Computed values

| Crystal | System | Theory | Remark | Bond strength (BDE, 0 K) [eV] |
|---|---|---|---|---|
| gas-phase dissociation PhSH → C6H5S (SMILES [S]c1ccccc1) + H | parent molecule: benzenethiol | B2GP-PLYP-D3(BJ)//ωB97X-D3(BJ) | not checked against measurements | 3.37 |
| gas-phase dissociation GaMe(hfac) → Ga(hfac) + CH3 | hfac: hexafluoroacetylacetonato | B2GP-PLYP-D3(BJ)//ωB97X-D3(BJ) | not checked against measurements | 1.32 |